Simulation summary

- α-Al₂O₃(0001) hydroxylated to 15.3 bridging OH/nm², reaction O-Ti(OiPr)3* + H2O → O-Ti(OH)(OiPr)2* + iPrOH (co-reactant's ligand exchange; following O-H* + Ti(OiPr)4 → O-Ti(OiPr)3* + iPrOH; the grafted Ti is bonded to one O and two OH of the surface), 1.37 nm² cell: transition-state theory on rev-vdW-DF2//r²SCAN+rVV10 (remark: r2SCAN+rVV10 missed its lab check on barriers) log10(k_f/s⁻¹) at 300 °C starting from the adsorbed pre-reaction complex 3.3, log10(k_f/s⁻¹) at 400 °C starting from the adsorbed pre-reaction complex 4.6
- reaction Rh(EtCp)(chd)* + O* → Rh(cyclo[CH2CHCHCHCHCH])(EtCp)* + OH* on Rh(100), chd: 1,3-cyclohexadiene: RPBE//rev-vdW-DF2 (remark: this method puts whole depositions too far uphill; an adsorbate's ring lies on the surface, and has nearly left its metal) energy change of the surface reaction, each species adsorbed on its own -2.17 eV
- cleavage of the Sn–O bond in the tin-oxo resist model cluster Sn(CH₃)(OH)₂-OSn(OH)₂CH₃ by aqueous H₃PO₄, 3 further explicit waters, etchant at 1 mol/L, a path on which the metal first binds the new group: PBE0-D3(BJ)/SMD//B3LYP-D4 (remark: this method missed its lab check; the change with temperature is unreliable; a deeper minimum may come first, from which it would be higher; rough, as its top isn't a saddle; the metal has fewer neighbors than in many solids, so may react far more easily than its film; the metal may hold too few waters; ωB97M-V's barriers on metals are below measured ones; forms with a further bridge, which can be much lower, were left out) log10 of the pseudo-first-order Eyring rate constant per bond in s⁻¹ at 80 °C and 1 mol/L etchant 8.0
- one Sb atom adsorbed on bare NiSi(010) (Pnma, b < a and b < c): transition-state theory on r²SCAN+rVV10 (remark: this method missed its lab check on barriers; probably depends on the cell's size; the thin slab distorts; the surface is metastable, as it has a lower form) hopping rate per path in the second easiest direction at 25 °C 0.22 s⁻¹, hopping rate per path in the second easiest direction at 100 °C 95 s⁻¹, hopping rate per path in the second easiest direction at 250 °C 94000 s⁻¹, hopping rate per path in the second easiest direction at 400 °C 4.3e+06 s⁻¹